DFT results

Formula  Symmetry  System  Functional  Remark  Result
the reaction CH3C(O)CHC(CH2)O* + O* → CH2C(O)CHC(CH2)O* + OH* on Rh(211)  -  -  harmonic transition-state theory on optB88-vdW//rev-vdW-DF2  the same calculation in rev-vdW-DF2 missed its lab check on barriers; the barrier may be too low, as DFT didn't follow the whole path  log₁₀(k$_{1}$/s⁻¹), forward step, per site with θ = 1 for each adsorbed reactant, T = 200 °C 3.7; log₁₀(k$_{1}$/s⁻¹), forward step, per site with θ = 1 for each adsorbed reactant, T = 300 °C 5.2; log₁₀(k$_{1}$/s⁻¹), forward step, per site with θ = 1 for each adsorbed reactant, T = 400 °C 6.3; base-10 logarithm of the per-site reverse rate constant in s⁻¹ at 300 °C and unit coverages 2.7
a shorted capacitor of wurtzite Ga0.67Sc0.33N (0001) between N-ended TiN(111) electrodes  -  8 cation planes thick, ordered alloy with zigzag chains of the rarer cation, rock-salt TiN strained to fit the film, abrupt single-domain model  LDA on r²SCAN+rVV10 geometries  the same calculation in r2SCAN+rVV10 missed its lab check; includes any change in the interface's bonding  n-type SBH difference between polarization states (away from minus toward the electrode) 0.55 eV
a-InGaZnO$_{4}$ model prepared by cooling at 270 K/ps  -  O atom (bonded to 2 In, 1 Ga and 1 Zn; 3.02 Å from the defect) at an O vacancy (charge 0; the missing O was bonded to 2 In and 1 Ga; nearest metals Ga at 1.1 Å, In at 2.0 Å, In at 3.0 Å, Zn at 3.2 Å and In at 3.6 Å)  r2SCAN  such values missed their lab check; a learned potential made the glass; includes a lasting rearrangement of the glass  ¹⁷O QCC (C_Q) 2.79 MHz; electric field gradient asymmetry parameter 0.42
Ti at the Σ13 (510)[001] symmetric tilt grain boundary in fcc Cu  -  one solute atom per 0.98 nm²  PBEsol  the same calculation in r2SCAN missed its lab check  energy change on moving the solute from a substitutional site in bulk Cu to the most stable segregation site -0.82 eV
the gas-phase dissociative ionization e⁻ + Ru(C6H6)2 → Ru(C6H6)⁺ + C6H6 + 2 e⁻  -  -  r²SCAN-D4//ωB97X-D3(BJ)  not checked against measurements  thermodynamic threshold energy at 0 K 8.37 eV
gaseous ReO2Me  -  name: methyldioxorhenium  ωB97X-D3(BJ)  -  r(Re-O) (center to ligand) 1.681 Å; R_Re–C 2.019 Å; θ(C–Re–O) 118 °; bond angle ∠(O–Re–O) 117 °
BuSH adsorbed on bare NiSi(010), in the setting Pnma, whose b is the shortest axis  -  0.89 intact molecules per nm²  r²SCAN+rVV10  not checked against measurements; the thin slab distorts; the surface is metastable, as it has a lower form; at best metastable, as a reacted form is lower in r2SCAN+rVV10  energy of adsorption, negative when adsorption is favorable -1.36 eV
gas-phase reaction SiH3(NEt2) + NH3 → SiH3(NH2) + HNEt2  -  -  ωB97M-V//PBE0-D3(BJ)  not checked against measurements  reaction enthalpy ΔH$_{r}$ at T = 298 K -3.2 kJ/mol; Gibbs energy change on reaction at 298 K and 1 bar -8 kJ/mol; Gibbs energy change on reaction at 500 K and 1 bar -13 kJ/mol; Gibbs energy change on reaction at 700 K and 1 bar -18 kJ/mol
the gas-phase insertion SiH3CH3 + SiH2 → CH3SiH2SiH3  -  -  PBE0-D3(BJ)//ωB97X-D3(BJ)  -  enthalpy change of the reaction at 298 K -245.8 kJ/mol
amorphous multicomponent oxide with In, Ga and Zn cations in a mole ratio of 2:1:2  -  H atom (of a hydroxyl; nearest O at 0.997 and 1.70 Å; its O has Ga at 1.91 Å (which has 4 O), Zn at 2.08 Å (5 O), In at 2.57 Å (6 O)) at interstitial H (charge +1; as a hydroxyl; nearest metals Ga at 2.3 Å, Ga at 2.5 Å, Zn at 2.7 Å, Ga at 3.3 Å and In at 3.3 Å)  HSE06 on r²SCAN geometries  such values missed their lab check, which had only other elements; a learned potential made the glass; includes a lasting rearrangement of the glass  quadrupolar coupling C_Q(²H) 0.205 MHz; electric field gradient asymmetry parameter 0.05
clean Ru(0001)  -  dicobalt hexacarbonyl tert-butylacetylene adsorbed, in-plane cell area 1.01 nm²  r²SCAN+rVV10  the adsorbed molecule has a nearly broken bond  Δμ per cell on adsorption (positive for positive end outward) 0.00 e Å; adsorption-induced work function change -0.06 eV; zero-point energy correction to the adsorption energy -0.15 eV; adsorption entropy ΔS$_{ads}$ at 250 °C and 1 bar, harmonic approximation -293 J/(mol K)
single gas-phase pair of neutral Sr and Pt atoms  -  for the lowest-energy unrestricted determinant found  scalar-relativistic r²SCAN  spin-contaminated, so the true ground state's may differ  net unpaired electron count at an internuclear distance of 0.45 Å 0.00
aluminum nitride  P6$_{3}$mc  ordered alloy with P substituting for 1 of 8 N atoms, wurtzite-type, modeled with an uncharged Al$_{8}$N$_{7}$P cell in space group P3m1  RPBE  -  mean lattice parameter ⟨a⟩ (host-cell basis) 3.245 Å; c$_{avg}$ (host-cell basis) 5.193 Å
first transition state in the aqueous cleavage of the Si-F bond of Si(OSiH3)3-F (a cluster model of fluorinated SiO2) by water (helped by NH3)  -  3 further explicit waters, etchant at 1 mol/L, associative path; at this point: Si-O forms  ωB97M-V/SMD//B3LYP-D4  -  Wiberg bond order between the central Si and the leaving F 0.56; intrinsic atomic orbital (IAO) charge on the Si center 1.95 e; IAO partial charge of the leaving fluorine atom -0.61 e; Si-O WBO (bond being formed) 0.21
(001)-oriented polar orthorhombic Hf$_{0.5}$Zr$_{0.5}$O$_{2}$ (space group Pca2_1) between short-circuited (110)-oriented rhodium electrodes  -  8 cation planes thick, ordered alloy, fcc Rh strained to fit the film, abrupt single-domain model, polarization counted from cubic fluorite, polarized from bottom to top, with one O vacancy in the outermost layer at the bottom interface, one per 79 Å², neutral cell  PBEsol on r²SCAN+rVV10 geometries  not checked against measurements  formation energy of a vacancy with respect to O$_{2}$ at 0 K, without correction 3.29 eV
trimolybdenum silicide  Pm-3n  Si interstitial (Si$_{\mathrm{i}}$)  RPBE + transition-state theory with an assumed prefactor  the same calculation in r2SCAN missed its lab check on diffusion in compounds; its lowest form is Si on Mo's site plus Mo interstitial; a lower path may exist; the path's top is no true saddle, so the barrier is a little low  log10 D$_{d}$ (D$_{d}$ in cm²/s, diffusivity of the defect itself, T = 300 °C) -6.9